DFT results

Compound & System & Functional & Remark & Result \\
\hline
baddeleyite-type HfO$_2$ & (Si$_{Hf}$ + H$_{i}$) complex, charge +1, C1 symmetry, local vibrational mode: the 6th highest of 6, a bend or wag of H across its bond to O & DFT-r2SCAN & may lie within the host's longitudinal optical band & mode kinetic energy fraction on the defect H 0.79; mode kinetic energy fraction on O at 0.99 Å from the defect's H 0.12 \\
4H-SiC & Mg$_{Si}$ defect, 4H polytype, charge -2, C3v symmetry, local vibrational mode: the 4th highest of 4, mostly of atoms other than the defect's Mg, in a phonon gap & DFT-r2SCAN & - & kinetic energy distribution (KED) fraction for one carbon atom 2.09 Å from the defect's magnesium 0.30; kinetic energy fraction of the mode localised on the largest contributor of the 3 C neighbours at 2.08 Å from the defect Mg 0.11; 2nd highest kinetic energy distribution (KED) fraction among the 3 carbon atoms 2.08 Å from the defect's magnesium 0.09; 3rd largest fractional contribution to the mode kinetic energy among the 3 C neighbors 2.08 Å away from the Mg of the defect 0.09; mode kinetic energy fraction on the defect Mg 0.06 \\